NaCoNi$_2$O$_6$ (space group C2/m), (100) slab, 9.3 Å slab; r²SCAN+rVV10; surface energy σ 1.74 J m⁻²
PbCdOCl2 (space group P21/c), (010) surface, 6.0 Å film; HSE06; electron affinity χ 3.14 eV
MgInVO$_4$ (space group Imma), Cd atom occupying an In lattice site, 1 in every 4 substituted; HSE12s; total spin magnetic moment of the cell 7 μB; largest local spin magnetic moment μ$_{spin}$ 1.685 μB
LiH$_3$NI (space group P2$_1$), Ag atom occupying a Li lattice site, 1 in every 12 substituted; r²SCANh; calculated largest spacing between adjacent energy levels near the Fermi level 4.785 eV; calculated energy gap between occupied and unoccupied states 4.785 eV
YAuAgIn, (110) film, about 10 Å thick; HSE06; vacuum work function 3.86 eV
Y$_2$C$_3$N$_6$ (space group C2/m), Ge atom occupying a N lattice site (site 3 of 3), 1 in every 18 substituted; r2SCAN; substitutional energy 5.89 eV
GaAlSSe$_2$ (space group Cc), (010) slab, 11.5 Å slab; HSE06; mean nearest-neighbour (NN) spacing 2.273 Å; geometric slab thickness excluding atomic radii 10.05 Å; shortest interatomic distance 2.187 Å
CaNb$_2$Ru$_3$ (space group P4/mmm), Mo atom occupying a Nb lattice site, 1 in every 8 substituted; PBEsol; electronic density of states near the Fermi level (within about 0.4 eV) 0.834 states/eV per atom
La2PtAl6Si4 (space group R-3m), Sn substituting for Si (site 1 of 2), 1 in 16; r2SCAN; substitutional energy 0.57 eV
Ti$_6$O$_2$N (space group P4$_2$/mnm); HSE12s; mean atomic volume 11.9 Å^3/atom
CaYNi$_2$As$_2$ (space group P6$_3$/mmc), neutral Y monovacancy, cell size N$_{atoms}$ = 36; PBEsol+DMFT; maximum PM-phase persistent d-shell moment 0.138 μB; max. d-shell μ$_{inst}$ 0.980 μB
PtTa2Se6, sheet; r2SCAN; electronic density of states near the Fermi level (within about 0.4 eV) 0.158 states/eV per atom
2H-NbS$_2$, I atom occupying a S lattice site, 1 in every 16 substituted; r²SCAN+SOC (remark: doubtful: it includes the strain energy of another functional's geometry); substitutional energy 0.11 eV
ScIn$_4$GaN$_6$ (space group Cm); HSE06; a 12.67 Å; lattice parameter b 3.467 Å; unit cell dimension c 8.215 Å
Mg$_5$Pd$_6$Sn (space group P2/m), Li atom occupying a Pd lattice site (next to 7 Mg, 6 Pd and 1 Sn), 1 in every 12 substituted; PBEsol; substitutional energy 0.83 eV
Zr$_5$TiC$_6$ (space group C2/m), (100) slab, 13.8 Å slab; vdW-DF-C09; electronic density of states near the Fermi level (within about 0.2 eV) 0.140 states/eV per atom
Sr$_2$AuSb (space group Fm$\bar{3}$m), neutral Sr monovacancy, cell size N$_{atoms}$ = 32; r2SCAN; calculated largest spacing between adjacent energy levels near the Fermi level 0.883 eV; calculated energy gap between occupied and unoccupied states 0.000 eV
Pt$_3$TeS$_4$Se (space group R3), two-dimensional crystal, 1-layer; LDA (remark: doubtful: it includes the strain energy of another functional's geometry); ΔH$_f$ -0.39 eV per atom
Y3Pt2Au3 (space group P31m), neutral Pt-on-Au antisite, 24-atom cell, from the pure elements; r2SCAN; defect formation energy -0.43 eV
Y2FeIrGa4 (space group Amm2), (110) surface, 8.9 Å film; PET-OMat-S (machine-learned potential) (remark: not the ground state); surface energy σ 1.49 J m⁻²
La$_3$IrSn$_3$Ge$_2$ (space group P$\bar{6}$2m); PBEsol; mean atomic volume 24.3 Å^3/atom
ordered Cs$_2$PbCl$_2$I$_{1.5}$Br$_{0.5}$ (space group Amm2); optB88-vdW; mean atomic volume 41.7 Å^3/atom
Rh$_4$Ni$_2$In$_2$BC (space group I4/mmm); HSE03; incompressibility 214 GPa
NbPt (space group P4/mmm), neutral Pt vacancy, 32-atom cell, Nb-rich; PBEsol; defect formation energy 2.32 eV